Computed values

At the PET-MAD-S 1.6 (machine-learned potential) level, monoclinic ordered Sn0.5Ge0.25Si0.25 [C2] shows a formation energy of 0.08 eV per atom.